HfZrO4 (Pc), Sc on Hf's site next to interstitial H, polar orthorhombic phase, Hf and Zr in alternate (001) planes, charge 0, atom: O with 1 H at 0.97 Å, 1 Sc at 2.17 Å, 1 Hf at 2.24 Å and 1 Zr at 2.31 Å, 1.0 Å from the defect by PBEsol ΔSCF on r2SCAN geometries (remark: such values missed their lab check) → O 1s binding energy shift with respect to the corresponding site in the pristine bulk 1.93 eV, O 1s core-level binding energy shift relative to the average over O sites in the perfect crystal 1.70 eV
amorphous phase of In-Ga-Zn-O with 1:3:6 cation stoichiometry, O atom (of a hydroxyl; neighbours Ga at 1.92 Å (which has 4 O), Zn at 1.98 Å (4 O); H at 0.980 Å; 0.98 Å from the defect) at interstitial H (charge -1; as a hydroxyl; nearest metals Zn at 2.4 Å, Ga at 2.4 Å, Ga at 2.6 Å, Ga at 2.8 Å and Zn at 3.1 Å) by r2SCAN ΔSCF (remark: a learned potential made the glass; metals trap two of the electrons, and in HSE06 such forms are almost never as stable as charge +1; without the cell's charged background, about 0.2 eV higher per unit of positive charge) → ΔEB(O 1s) with respect to the pristine-film O average 1.48 eV